At the HSE06 ΔSCF on r²SCAN+rVV10 geometries level, a surface Al atom (bonded to 3 O, and to Cl of the adsorbate; 0.2 Å above the adsorbate-free surface's top heavy atom; one of 3 alike) beside reacted SiHCl3 (split into Cl2HSi (on Al and O) and Cl (on Al)) on bare, unpassivated (0001) surface of the α polymorph of Al2O3 (coverage = 0.73/nm2) (remark: its lab check passed, but had no case like this; other products may be lower) shows a XPS chemical shift of Al 2p3/2 from the substrate component of 0.33 eV.